1. B1 HfN: vdW-DF-cx density of states within about 0.2 eV of the Fermi level 0.299 states/eV per atom, mean Fermi velocity 11.12 10⁵ m/s